- tantalum molybdenum silicide TaMoSi (P6̄2m, hexagonal): PET-OMat-S (machine-learned potential) polycrystalline shear modulus in the Voigt-Reuss-Hill approximation 120.6 GPa, E_Hill 305.3 GPa, elastic stiffness coefficient c11 384.4 GPa, elastic stiffness coefficient c12 143.5 GPa, elastic stiffness coefficient c13 150.0 GPa, elastic stiffness coefficient c33 307.3 GPa
- Sn₄PdNiRu₂Ta₄ (I4̄, tetragonal): MACE-MPA-0 (machine-learned potential) polycrystalline shear modulus in the Voigt-Reuss-Hill approximation 52.23 GPa, E_Hill 142.8 GPa, highest Γ-point phonon frequency of the simulation cell 227.7 cm⁻¹, formation energy referenced to the I4̄2d phases of Ta₂RuNiSn₂ and Ta₂RuPdSn₂ 3.435 meV atom⁻¹, Poisson's ratio νH in the Hill approximation 0.367, aggregate compressional wave velocity VP 4.714 km/s
- HfSe2 (C2/m): PET-OMat-S+D3(BJ) (machine-learned potential) polycrystalline shear modulus in the Voigt-Reuss-Hill approximation 15.81 GPa, E_Hill 40.85 GPa, Poisson's ratio νH in the Hill approximation 0.291
- scandium sulfide Sc₃S₂ (R3̄m, rhombohedral): MACE-MPA-0 (machine-learned potential) polycrystalline shear modulus in the Voigt-Reuss-Hill approximation 49.54 GPa, E_Hill 124.0 GPa, elastic stiffness coefficient c11 148.1 GPa, elastic stiffness coefficient c12 32.28 GPa, elastic stiffness coefficient c13 58.21 GPa, elastic stiffness coefficient c33 159.8 GPa
- ordered AgAlSe₀.₅S₁.₅ (C2, monoclinic): PET-OMat-S (machine-learned potential) polycrystalline shear modulus in the Voigt-Reuss-Hill approximation 19.15 GPa, E_Hill 51.94 GPa, highest Γ-point phonon frequency of the simulation cell 416.3 cm⁻¹, formation energy referenced to the I4̄2d phases of AgAlS₂ and AgAlSe₂ 3.501 meV atom⁻¹, Poisson's ratio νH in the Hill approximation 0.356, aggregate compressional wave velocity VP 4.566 km/s
- francium rubidium potassium chloride FrRbK₂Cl₄ (P2/m, monoclinic): GGA-PBEsol polycrystalline shear modulus in the Voigt-Reuss-Hill approximation 8.23 GPa, E_Hill 21.20 GPa, Poisson's ratio νH in the Hill approximation 0.287, aggregate compressional wave velocity VP 2.957 km/s, polycrystalline shear wave velocity 1.616 km/s, elastic-constant Debye temperature TD 164.4 K
- Sc3Pd2Al2Ga2 (Pm): SevenNet-0 (machine-learned potential) polycrystalline shear modulus in the Voigt-Reuss-Hill approximation 19.92 GPa, E_Hill 55.90 GPa, highest Γ-point phonon frequency of the simulation cell 288.4 cm⁻¹, Poisson's ratio νH in the Hill approximation 0.404, aggregate compressional wave velocity VP 4.710 km/s, polycrystalline shear wave velocity 1.894 km/s
- Hf-Au-Zn compound HfAuZn₄ (P6/mmm, hexagonal): PET-MAD-S 1.6 (machine-learned potential) polycrystalline shear modulus in the Voigt-Reuss-Hill approximation 45.81 GPa, E_Hill 121.0 GPa, elastic stiffness coefficient c11 188.0 GPa, elastic stiffness coefficient c12 73.09 GPa, elastic stiffness coefficient c13 75.68 GPa, elastic stiffness coefficient c33 188.8 GPa
- Zr-Au-In compound Zr₂Au₂In (P4₂/mnm, tetragonal): MACE-MPA-0 (machine-learned potential) polycrystalline shear modulus in the Voigt-Reuss-Hill approximation 39.94 GPa, E_Hill 107.8 GPa, elastic stiffness coefficient c11 160.4 GPa, elastic stiffness coefficient c12 93.29 GPa, elastic stiffness coefficient c13 97.78 GPa, elastic stiffness coefficient c33 175.0 GPa
- Ta-Mo compound Ta₂Mo₅ (R3̄m, rhombohedral): EAM (force field) polycrystalline shear modulus in the Voigt-Reuss-Hill approximation 104.5 GPa, E_Hill 274.1 GPa, elastic stiffness coefficient c11 385.2 GPa, elastic stiffness coefficient c12 175.5 GPa, elastic stiffness coefficient c13 170.4 GPa, elastic stiffness coefficient c33 376.8 GPa
- La-Au-Al-Ga compound LaAuAl₃Ga₃ (P4mm, tetragonal): PET-OMAD-S (machine-learned potential) polycrystalline shear modulus in the Voigt-Reuss-Hill approximation 22.54 GPa, E_Hill 61.45 GPa, highest Γ-point phonon frequency of the simulation cell 348.5 cm⁻¹, formation energy referenced to the P4/mmm phases of LaAuGa₆ and LaAuAl₆ -28.02 meV atom⁻¹, Poisson's ratio νH in the Hill approximation 0.363, aggregate compressional wave velocity VP 3.952 km/s
- Co-Ni compound CoNi₅ (P6̄m2, hexagonal): PET-OMat-S (machine-learned potential) polycrystalline shear modulus in the Voigt-Reuss-Hill approximation 82.72 GPa, E_Hill 217.8 GPa, elastic stiffness coefficient c11 329.0 GPa, elastic stiffness coefficient c12 146.3 GPa, elastic stiffness coefficient c13 116.9 GPa, elastic stiffness coefficient c33 361.0 GPa